Q: What does DFT-r2SCAN give for TiCu2F8 (space group #12)?
A: The E_f is -2.6 eV atom⁻¹.

Q: What does DFT-r2SCAN give for K2ZrV2O8 (space group P-3)?
A: The E_f is -2.8 eV atom⁻¹.

Task: estimate the DFT-r2SCAN result for Mg3Pt2Si4 (space group C2/m).
Answer: E_f -0.5 eV atom⁻¹

Q: What does r2SCAN+U give for NiCu2O4 (space group #88)?
A: The E_f is -0.7 eV atom⁻¹.

Task: estimate the r2SCAN+U result for MgMn4O8 (space group R-3m).
Answer: E_f -2.1 eV atom⁻¹

Task: estimate the DFT-r2SCAN result for Pd3Ni8Fe (space group #6).
Answer: E_f 0.0 eV atom⁻¹

Task: estimate the DFT-r2SCAN result for Al2Au9Ca (space group #141).
Answer: E_f -0.4 eV atom⁻¹

Task: estimate the DFT-r2SCAN result for Zr2Co2Ag (space group P4/mbm).
Answer: E_f -0.2 eV atom⁻¹

Task: estimate the DFT-r2SCAN result for Y2AgAl (space group Pmma).
Answer: E_f -0.4 eV atom⁻¹

Task: estimate the DFT-r2SCAN result for Rb3NpGe2O8 (space group C2/m).
Answer: E_f -2.3 eV atom⁻¹

Q: What does DFT-r2SCAN give for YIn(AsO4)2 (space group I-4m2)?
A: The E_f is -2.1 eV atom⁻¹.

Task: estimate the DFT-r2SCAN result for Tm2Al3Si2 (space group C2/m).
Answer: E_f -0.6 eV atom⁻¹